Computed values

LDA run on ordered MoSe1.6Te0.4, neutral tellurium-on-selenium antisite (site 4 of 8) in a sheet, 30-atom cell finished: calculated maximum bandgap in the neighbourhood of the Fermi energy = 1.369 eV, calculated gap between the highest occupied and lowest unoccupied levels = 1.369 eV
HSE06 run on monoclinic gallium(III) sulfide (Cc), substitutional antimony on the gallium site (site 1 of 2), 1 in 24 finished: calculated maximum bandgap in the neighbourhood of the Fermi energy = 2.463 eV, calculated gap between the highest occupied and lowest unoccupied levels = 2.463 eV [measured: undoped Ga2S3 (Cc): band gap = 2.8 eV]
r2SCAN run on cubic pyrochlore calcium pyrotantalate, substitutional copper on the tantalum site, 1 in 8 (remark: doubtful: the moment doesn't fit the electron count, so bands are partly filled on this k-mesh) finished: calculated maximum bandgap in the neighbourhood of the Fermi energy = 3.132 eV, calculated gap between the highest occupied and lowest unoccupied levels = 0.000 eV
LDA run on 3R-copper indium oxide, substitutional phosphorus on the oxygen site, 1 in 14 finished: calculated maximum bandgap in the neighbourhood of the Fermi energy = 0.396 eV, calculated gap between the highest occupied and lowest unoccupied levels = 0.000 eV
r2SCAN+D3(BJ)-ATM run on alpha-AgGaO2 (R-3m), Ge substituting for Ag, 1 in 7 finished: calculated maximum bandgap in the neighbourhood of the Fermi energy = 1.127 eV, calculated gap between the highest occupied and lowest unoccupied levels = 0.000 eV [measured: undoped AgGaO2 (α, R-3m): band gap = 2.4 eV]
HSE12s run on Cr2 O8 Sr3 (C2), neutral missing strontium atom (10-fold site), 26-atom cell (remark: doubtful: the result may owe much to the strain of another method's geometry) finished: calculated maximum bandgap in the neighbourhood of the Fermi energy = 1.764 eV, calculated gap between the highest occupied and lowest unoccupied levels = 1.764 eV
HSE06 run on Cu1 Gd2 Rb1 S4 (Cmcm), substitutional lutetium on the gadolinium site, 12.5% Lu finished: calculated maximum bandgap in the neighbourhood of the Fermi energy = 1.633 eV, calculated gap between the highest occupied and lowest unoccupied levels = 1.633 eV, net magnetic moment of the simulation cell (spin only) = 49 μ_B, maximum site-projected spin moment = 7.008 μ_B
HSE06 run on Mg2Cd4SeTe5 (Pmm2) finished: calculated maximum bandgap in the neighbourhood of the Fermi energy = 1.919 eV, calculated gap between the highest occupied and lowest unoccupied levels = 1.919 eV
r2SCAN run on cesium diuranate (C2/m), neutral missing oxygen atom (4-fold site), 33-atom cell finished: calculated maximum bandgap in the neighbourhood of the Fermi energy = 1.304 eV, calculated gap between the highest occupied and lowest unoccupied levels = 0.085 eV
DD-r2SCANH run on Cl2 H3 Rb5 (C2/m) finished: calculated maximum bandgap in the neighbourhood of the Fermi energy = 6.169 eV, calculated gap between the highest occupied and lowest unoccupied levels = 6.169 eV
SCAN run on Cd1 Pb2 Se2 Te1 (P-3m1) finished: calculated maximum bandgap in the neighbourhood of the Fermi energy = 0.630 eV, calculated gap between the highest occupied and lowest unoccupied levels = 0.630 eV
HSE06 run on Mg1 Nb4 O10 (P1), substitutional zirconium on the niobium site (site 4 of 4), 1 in 8 finished: calculated maximum bandgap in the neighbourhood of the Fermi energy = 2.746 eV, calculated gap between the highest occupied and lowest unoccupied levels = 0.000 eV